DFT results

DFT (r2SCAN) gives AgScMo2O8 (space group #164) a mh* (∥ c) of 22 mₑ.